Simulation summary

gaseous tricarbonyl(2,3-dimethylbutadiene)ruthenium (Ru(dmbd)(CO)3), C atom (bonded to O and Ru; one of 3 alike), free molecule; r2SCAN ΔSCF on r2SCAN+rVV10 geometries (remark: its lab check passed, but lacked some of these elements); C 1s CEBE (vs. vacuum, calibrated to one measured line): 293.00 eV; shift in C 1s core ionisation energy relative to carbon attached to 4 H in CH₄ gas: 2.16 eV; C 1s CLS in the initial-state approximation, relative to C bonded to 4 H in an isolated CH₄ molecule: 3.73 eV; screening contribution to the C 1s binding energy shift with respect to C bound to 4 H atoms in gaseous CH₄: -1.57 eV
F at the asymmetric Σ75 52.2° GB with planes (3 -4 0)/(2 -11 10) in face-centred cubic Ir, lowest-energy structure located, 3.61 solutes per nm²; RPBE (remark: not checked against measurements; the solute changed the boundary's structure); segregation energy from its most stable site in bulk Ir, mean per solute atom (negative if bound): -2.63 eV